DFT results

When Ta2VO6 (space group C2/m) is calculated with rev-vdW-DF2+U+SOC (remark: doubtful), the direction-averaged hole mass mh (harmonic mean) is 4.814 m₀. When SrYAgSSe2 (space group Cmcm) is calculated with MS1, the direction-averaged hole mass mh (harmonic mean) is 0.549 m₀. We ran r2SCAN on CdNbVO₆ (space group Amm2) (remark: doubtful) and found that its direction-averaged hole mass mh (harmonic mean) is 2.109 m₀. We ran PBEsol on ordered Na₀.₅Li₀.₅TaS₂ (space group P3̄m1) and found that its direction-averaged hole mass mh (harmonic mean) is 0.606 m₀, its VRH shear modulus G is 59.78 GPa, its aggregate Young's modulus Y (VRH) is 146.5 GPa, its elastic modulus C11 is 200.2 GPa and its elastic modulus C12 is 52.05 GPa. We ran rVV10 on a two-dimensional (2D) nanosheet of ordered TlOCl₀.₅Br₀.₅ (space group Pmm2) (number of layers: 2) (remark: doubtful) and found that its direction-averaged hole mass mh (harmonic mean) is 1.790 m₀. We ran PBEsol on BaPdO₃ (space group P6₃mc) (remark: doubtful) and found that its direction-averaged hole mass mh (harmonic mean) is 3.161 m₀. When GaTaO₄ (space group C2/m) is calculated with PBEsol (remark: doubtful), the direction-averaged hole mass mh (harmonic mean) is 5.371 m₀. When K₂Au₂ZrTe₄ (space group C222) is calculated with PBEsol, the direction-averaged hole mass mh (harmonic mean) is 0.584 m₀, the VRH shear modulus G is 10.72 GPa, the aggregate Young's modulus Y (VRH) is 28.40 GPa, the max. Γ phonon freq. (computed cell) is 228.9 cm⁻¹, the Poisson's ratio (Voigt–Reuss–Hill average) is 0.324 and the vL (polycrystal) is 2.557 km/s. We ran PBEsol on ordered K₀.₇₅Na₀.₂₅CuS (space group C2/m) and found that its direction-averaged hole mass mh (harmonic mean) is 0.210 m₀ and its energy relative to the composition-weighted average of KCuS and NaCuS in their P63/mmc forms is 9.455 meV/atom. We ran rVV10 on Mg₂Al₂Se₃Te₂ (space group P3̄m1) (remark: doubtful: two programs disagree under rVV10) and found that its direction-averaged hole mass mh (harmonic mean) is 1.448 m₀. We ran MS-B86bl on Cs₈AgAuBr₆ (space group Immm) (remark: doubtful) and found that its direction-averaged hole mass mh (harmonic mean) is 2.913 m₀. We ran r2SCAN+D3(BJ) on InSiTe₃ (space group C2/m) and found that its direction-averaged hole mass mh (harmonic mean) is 0.422 m₀. When AgBO₂ (space group I4̄2d) is calculated with revTPSS (remark: doubtful), the direction-averaged hole mass mh (harmonic mean) is 2.311 m₀. We ran vdW-DF on Cu₂CdSnS₄ (space group Fmm2) and found that its direction-averaged hole mass mh (harmonic mean) is 0.242 m₀. When AgBiF4 (space group P4/mmm) is calculated with r2SCAN (remark: doubtful), the direction-averaged hole mass mh (harmonic mean) is 5.492 m₀. We ran r2SCAN on RbAuSeS₂ (space group C2/c) and found that its direction-averaged hole mass mh (harmonic mean) is 1.355 m₀. When Te₂Se (space group P6₃mc) is calculated with HISS+SOC (remark: doubtful), the direction-averaged hole mass mh (harmonic mean) is 0.259 m₀. When CdGeBr₄ (space group C2/m) is calculated with HSE06 (remark: doubtful), the direction-averaged hole mass mh (harmonic mean) is 1.224 m₀. We ran MS1 on Ca₂SnTe₃ (space group P3̄m1) and found that its direction-averaged hole mass mh (harmonic mean) is 0.361 m₀. When Cu₃Sc₂InO₆ (space group C2/m) is calculated with PBEsol (remark: doubtful), the direction-averaged hole mass mh (harmonic mean) is 2.574 m₀. We ran HISS+SOC on SnGeBi₂Se₅ (space group Cm) (remark: doubtful) and found that its direction-averaged hole mass mh (harmonic mean) is 0.293 m₀. When InGaSeTe (space group P3m1) is calculated with r2SCAN+D3(BJ)-ATM, the direction-averaged hole mass mh (harmonic mean) is 0.280 m₀. When Ba₄SnF₁₀ (space group I4/m) is calculated with r2SCAN (remark: doubtful), the direction-averaged hole mass mh (harmonic mean) is 5.551 m₀. We ran r2SCAN on Ac₄Cu₄O₄Se₃S (space group I4mm) and found that its direction-averaged hole mass mh (harmonic mean) is 0.692 m₀ and its energy relative to the composition-weighted average of AcCuOS and AcCuOSe in their P4/nmm forms is -1.238 meV/atom. When Ba₂MgS₂I₂ (space group I4/mmm) is calculated with vdW-DF3-opt1, the direction-averaged hole mass mh (harmonic mean) is 0.885 m₀. When ZnGeP2 (space group C2) is calculated with r2SCAN-L, the direction-averaged hole mass mh (harmonic mean) is 0.187 m₀. In the lab, ZnGeP2 (chalcopyrite, I-42d) shows a hole mass of 0.5 m_e. When AgBS₂ (space group C2/c) is calculated with LDA, the direction-averaged hole mass mh (harmonic mean) is 0.726 m₀. We ran MVS on KRhTe₂ (space group R3m) and found that its direction-averaged hole mass mh (harmonic mean) is 0.652 m₀. We ran r2SCAN on YNiF5 (space group C2/c) (remark: not the ground state; doubtful) and found that its direction-averaged hole mass mh (harmonic mean) is 8.089 m₀. We ran PBEsol on MgNbOsGa (space group F4̄3m) and found that its direction-averaged hole mass mh (harmonic mean) is 0.463 m₀, its VRH shear modulus G is 64.61 GPa, its aggregate Young's modulus Y (VRH) is 173.3 GPa, its elastic modulus C11 is 217.8 GPa and its elastic modulus C12 is 164.5 GPa. When a sheet of HgNO3I (space group Pnma) (1 layer) is calculated with rVV10 (remark: doubtful), the direction-averaged hole mass mh (harmonic mean) is 2.290 m₀. When AgSnCl3 (space group R-3) is calculated with r2SCAN+rVV10, the direction-averaged hole mass mh (harmonic mean) is 1.629 m₀.